low-density non-crystalline InGaZnO4 (mass density 5.24 g/cm³), O vacancy holding one H (charge 0; as H on metal; the missing O was bonded to 1 In and 2 Zn; nearest metals Zn at 1.8 Å, In at 1.9 Å, Zn at 2.1 Å, Zn at 2.5 Å and Zn at 3.2 Å) by HSE06 on r²SCAN geometries (remark: not checked against measurements; a learned potential made the glass; this form is never the stable one in HSE06) → standard deviation of the whole ESR pattern from In, Ga and H hyperfine splittings 108.3 mT, standard deviation of the whole ESR pattern from In, Ga and H hyperfine splittings (without the nucleus that adds most) 9.4 mT, participation ratio of the spin (as a share of a cell of about 170 atoms) 0.050